DFT results

At the DFT-LDA level, ScAl2InN4 [Pmmm] shows an effective mass of electrons of 0.34 m_0.
At the DFT (PBEsol) level, Zn$_3$STe$_2$ [#21] shows an effective mass of electrons of 0.11 m_0.
At the r2SCAN+rVV10 level, an atomically thin sheet of MoTe$_4$Br [#2] (2L) shows an effective mass of electrons of 0.39 m_0.
According to DFT (r2SCAN), Zn$_4$Cd$_8$SeS$_7$Te$_4$ [#1] has an effective mass of electrons of 0.14 m_0.
According to DFT (PBEsol), Li$_2$TaNbO$_6$ (lithium tantalum niobium oxide) [#148] has an effective mass of electrons of 0.61 m_0.
According to DFT (r2SCAN), InGaAl4N6 [Cm] has an effective mass of electrons of 0.27 m_0.
According to PBE+D3, an atomically thin sheet of ordered InSe$_{0.5}$S$_{0.5}$ [#156] (2L) has an effective mass of electrons of 0.18 m_0.
At the GLLB-SC level, Zr2TiS3Se3 [R3] shows an effective mass of electrons of 0.60 m_0.
At the r2SCAN+D4 level, Bi$_2$Sb$_2$STe$_2$Se$_3$ [#6] shows an effective mass of electrons of 0.16 m_0.
According to PBE+D3(BJ), Sb4Se3Te3 [C2/m] (remark: doubtful: the gap is so narrow that the bands may be inverted) has an effective mass of electrons of 0.11 m_0.
According to DFT (PBE), Al$_3$In$_2$P$_2$As$_3$ [#160] (remark: doubtful) has an effective mass of electrons of 0.37 m_0.
At the optB88-vdW level, an atomically thin sheet of CdH$_2$O$_2$ [#164] (1-layer slab) shows an effective mass of electrons of 0.41 m_0.
At the r2SCAN+rVV10 level, an atomically thin sheet of GeBi$_2$Te$_4$ [#166] (2L) shows an effective mass of electrons of 0.10 m_0.
According to DFT (PBEsol), NbTaLi$_{16}$P$_8$O [#146] has an effective mass of electrons of 0.61 m_0.
At the DFT-LDA level, BaCaW$_2$O$_8$ (barium calcium tungsten oxide) [#82] (remark: doubtful) shows an effective mass of electrons of 1.93 m_0.
At the DFT (PBEsol) level, Ge$_3$C$_5$ [#215] shows an effective mass of electrons of 0.34 m_0.
According to r2SCAN+D3(BJ), W2S3Te [Pmc21] (remark: doubtful) has an effective mass of electrons of 0.53 m_0.
According to GLLB-SC, HfZr3O8 [I-42m] has an effective mass of electrons of 1.09 m_0.
According to rev-vdW-DF2, GaAlNaKTe$_4$ [#23] has an effective mass of electrons of 0.27 m_0.
According to rev-vdW-DF2, a sheet of WMoSe3Te [Pmn21] (1 layer) has an effective mass of electrons of 0.55 m_0.
According to DFT (PBEsol), Ga2AlNP2 [Imm2] has an effective mass of electrons of 0.11 m_0.
According to DFT-LDA, AlPO$_4$ (aluminium phosphate) [#82] has an effective mass of electrons of 0.60 m_0.
At the GFN1-xTB (tight binding) level, Sn$_2$SiGe$_7$C$_{10}$ [#5] shows an effective mass of electrons of 0.52 m_0.
At the DFT (PBE) level, SnHf$_2$SiO$_8$ [#2] shows an effective mass of electrons of 0.52 m_0.